Crystal & Symmetry & System & Method & Remark & ΔE‡_diss from H2O(g) (r²SCAN) [eV] & Dissociation barrier of adsorbed H2O (r2SCAN) [eV] & Transition-state energy ETS for dissociative adsorption of H2O (r²SCAN) [eV] & r2SCAN dissociative adsorption energy of H2O (adjacent fragments) [eV] \\
\hline
ZrRhIr2Au2 & C2/m & (001) surface & r²SCAN & on (001), next to Au & 1.74 & 1.99 & 1.74 & 1.60 \\